First-principles data

| Formula | Case | Method | Remark | D_0 [eV] |
|---|---|---|---|---|
| gas-phase dissociation SnMe(NMe2)2 → SnMe(NMe2) + NMe2 | - | B2GP-PLYP-D3(BJ)//ωB97X-D3(BJ) | not checked against measurements | 1.01 |
| the gas-phase dissociation CHFI → CHF + I | - | r2SCAN-D4//ωB97X-D3(BJ) | not checked against measurements | 2.43 |
| vapor-phase elimination of atomic Cl from TaH2Cl2 to give TaH2Cl | - | CCSD(T)//ωB97X-D3(BJ) | not checked against measurements | 5.02 |
| gas-phase dissociation InMe(tBu) → In(tBu) + CH3 | - | CCSD(T)//ωB97X-D3(BJ) | not checked against measurements | 1.13 |
| gas-phase dissociation MgCp(NHMe) → Mg(NHMe) + Cp | - | B2GP-PLYP-D3(BJ)//ωB97X-D3(BJ) | not checked against measurements | 3.57 |
| the gas-phase dissociation CuBr → Cu + Br | - | CCSD(T)//ωB97X-D3(BJ) | not checked against measurements; includes a large, rough spin-orbit shift | 3.28 |
| the gas-phase dissociation Ga(C5Me5)Me → GaMe + C5Me5 | - | B2GP-PLYP-D3(BJ)//ωB97X-D3(BJ) | not checked against measurements | 1.23 |
| the gas-phase dissociation GaFBr2 → GaBr2 + F | - | ωB97M-V//ωB97X-D3(BJ) | not checked against measurements | 5.08 |
| gas-phase dissociation Si(iBu)Cl2 → Si(iBu)Cl + Cl | - | PBE0-D3(BJ)//ωB97X-D3(BJ) | not checked against measurements | 3.58 |
| vapor-phase elimination of atomic F from BF2(NH2) to give BF(NH2) | - | CCSD(T)//ωB97X-D3(BJ) | not checked against measurements | 7.31 |
| vapor-phase elimination of atomic I from FeI2(CO) to give FeI(CO) | - | r2SCAN-D4//ωB97X-D3(BJ) | not checked against measurements | 2.10 |
| the gas-phase dissociation LiMe → Li + CH3 | - | r2SCAN-D4//ωB97X-D3(BJ) | not checked against measurements | 1.77 |
| gas-phase dissociation Mo(Me-amd) → Mo + Me-amd | Me-amd: N,N'-dimethylacetamidinato | ωB97M-V//ωB97X-D3(BJ) | not checked against measurements | 2.69 |
| gas-phase dissociation PGMEA → CH3OCH2CH(O)CH3 + CH3CO | parent molecule: 1-methoxy-2-propyl acetate | r2SCAN-D4//ωB97X-D3(BJ) | not checked against measurements | 4.03 |
| unimolecular gas-phase decomposition of SnF2(OH) to SnF2 + OH | - | PBE0-D3(BJ)//ωB97X-D3(BJ) | not checked against measurements | 1.59 |
| gas-phase dissociation SnMe3(dmae) → SnMe3 + dmae | dmae: 2-dimethylaminoethoxo | r2SCAN-D4//ωB97X-D3(BJ) | not checked against measurements | 3.17 |